First-principles data

When Ba6Ni2S7O (space group C2, no. 5) is calculated with PBEsol (remark: doubtful: the cell and its end members may not have kept one structure), the enthalpy of mixing ΔH_mix from the R-3c end members Ba3NiO4 and Ba3NiS4 is 32.89 meV per atom.